Relaxed structures from a DFT study of these cases:
- atomic S on the Si/Ti-terminated Ti5Si3(0001) surface; 2.1 S atoms/nm²
- subsurface interstitial S under the Si/Ti-terminated Ti5Si3(0001) surface; 2.1 S atoms/nm²
- inward diffusion of S at the Si/Ti-terminated Ti5Si3(0001) surface; 2.1 S atoms/nm²
- outward diffusion of S at the Si/Ti-terminated Ti5Si3(0001) surface; 2.1 S atoms/nm²
- the transition state for diffusion of S into the Si/Ti-terminated Ti5Si3(0001) surface; 2.1 S atoms/nm²

They can include metastable forms, forms that only their symmetry keeps from distorting, and reference structures, such as a clean host or a free molecule. Many lattices were held, and may come from another functional. Learned potentials proposed many of the starting structures, and made any amorphous part.

A slab (1 S, 18 Si and 28 Ti atoms), relaxed in rev-vdW-DF2 with the first 16 atoms held:
47
Lattice="7.4436 0 0 -3.7218 6.4463 0 0 0 26.3" pbc="T T F"
Si 2.915 0 5.5
Ti 5.585 0 5.5
Ti 0.929 1.609 5.5
Si -1.458 2.524 5.5
Si 2.264 3.922 5.5
Ti -2.793 4.837 5.5
Ti 3.722 2.149 6.776
Ti 0 4.298 6.776
Ti 1.858 0 8.052
Si 4.529 0 8.052
Ti -0.929 1.609 8.052
Si 1.458 2.524 8.052
Si -2.264 3.922 8.052
Ti 2.793 4.837 8.052
Ti 3.722 2.149 9.328
Ti 0 4.298 9.328
Si 2.923 0 10.604
Ti 5.597 0 10.606
Ti 0.923 1.599 10.606
Si -1.461 2.531 10.603
Si 2.261 3.915 10.604
Ti -2.798 4.847 10.609
Ti 3.723 2.148 11.875
Ti 0 4.297 11.875
Ti -0.924 1.6 13.154
Si 1.461 2.529 13.15
Si -2.26 3.915 13.155
Ti 2.799 4.845 13.156
Ti -1.873 6.445 13.156
Si 0.802 6.445 13.151
Ti 3.721 2.146 14.44
Ti 0.003 4.297 14.44
Ti 0.92 1.587 15.661
Ti -2.805 4.859 15.664
Ti 1.888 6.444 15.661
Si -1.473 2.552 15.751
Si 2.25 3.891 15.755
Si -0.772 6.444 15.756
Ti 3.726 2.144 17.123
Ti 0.002 4.292 17.123
Ti -0.911 1.579 18.182
Si 1.484 2.56 18.156
Si -2.241 3.881 18.157
Ti 2.811 4.863 18.188
Ti -1.895 6.443 18.189
Si 0.763 6.442 18.156
S -3.721 6.444 19.736

A slab (1 S, 18 Si and 28 Ti atoms), relaxed in rev-vdW-DF2 with the first 16 atoms held:
47
Lattice="7.4436 0 0 -3.7218 6.4463 0 0 0 26.3" pbc="T T F"
Si 2.915 0 5.5
Ti 5.585 0 5.5
Ti 0.929 1.609 5.5
Si -1.458 2.524 5.5
Si 2.264 3.922 5.5
Ti -2.793 4.837 5.5
Ti 3.722 2.149 6.776
Ti 0 4.298 6.776
Ti 1.858 0 8.052
Si 4.529 0 8.052
Ti -0.929 1.609 8.052
Si 1.458 2.524 8.052
Si -2.264 3.922 8.052
Ti 2.793 4.837 8.052
Ti 3.722 2.149 9.328
Ti 0 4.298 9.328
Si 2.928 0 10.599
Ti 5.604 0 10.596
Ti 0.92 1.593 10.596
Si -1.464 2.536 10.598
Si 2.258 3.911 10.599
Ti -2.802 4.854 10.596
Ti 3.722 2.149 11.886
Ti 0 4.298 11.886
Ti 1.92 0 13.111
Ti -0.96 1.663 13.111
Ti 2.762 4.784 13.112
Si 4.503 0 13.166
Si 1.47 2.547 13.167
Si -2.252 3.9 13.167
S 0 0.001 14.465
Ti 3.721 2.149 14.473
Ti 0 4.298 14.473
Si 2.967 0 15.783
Ti 5.547 0.001 15.844
Ti 0.948 1.644 15.844
Si -1.484 2.57 15.783
Si 2.238 3.877 15.783
Ti -2.774 4.804 15.844
Ti 3.722 2.149 17.228
Ti 0 4.298 17.228
Ti 1.886 0 18.181
Ti -0.942 1.633 18.181
Ti 2.779 4.814 18.181
Si 4.56 0 18.379
Si 1.442 2.497 18.38
Si -2.28 3.95 18.381

A slab (1 S, 18 Si and 28 Ti atoms), relaxed in rev-vdW-DF2 with the first 16 atoms held:
47
Lattice="7.4436 0 0 -3.7218 6.4463 0 0 0 26.3" pbc="T T F"
Si 2.915 0 5.5
Ti 5.585 0 5.5
Ti 0.929 1.609 5.5
Si -1.458 2.524 5.5
Si 2.264 3.922 5.5
Ti -2.793 4.837 5.5
Ti 3.722 2.149 6.776
Ti 0 4.298 6.776
Ti 1.858 0 8.052
Si 4.529 0 8.052
Ti -0.929 1.609 8.052
Si 1.458 2.524 8.052
Si -2.264 3.922 8.052
Ti 2.793 4.837 8.052
Ti 3.722 2.149 9.328
Ti 0 4.298 9.328
Si 2.922 0 10.603
Ti 5.597 0 10.602
Ti 0.923 1.599 10.603
Si -1.461 2.531 10.602
Si 2.261 3.916 10.602
Ti -2.799 4.848 10.603
Ti 3.722 2.149 11.872
Ti 0 4.298 11.872
Si 4.523 0 13.146
Si 1.46 2.53 13.146
Si -2.262 3.917 13.146
Ti 1.849 0 13.167
Ti -0.925 1.601 13.167
Ti 2.797 4.846 13.167
Ti 3.722 2.149 14.437
Ti 0 4.298 14.437
Si 2.963 0.001 15.731
Ti 5.538 0.001 15.651
Ti 0.954 1.652 15.653
Si -1.481 2.566 15.731
Si 2.241 3.881 15.73
Ti -2.768 4.795 15.653
S 0 0.001 17.05
Ti 3.722 2.149 17.174
Ti 0 4.297 17.174
Ti 1.997 0 18.224
Ti -0.998 1.729 18.223
Ti 2.724 4.718 18.223
Si 4.557 0 18.34
Si 1.444 2.501 18.341
Si -2.277 3.946 18.341
